Computed values

Al2GaAs3 in Pmn21, (100) face, 8.0 Å film
functional: DFT-HSE06
surface energy: 0.76 J/m2

Zn6Ag3Au2 in C2/m, (100) face, 12.5 Å film
functional: PET-OMat-S (machine-learned potential)
surface energy: 0.63 J/m2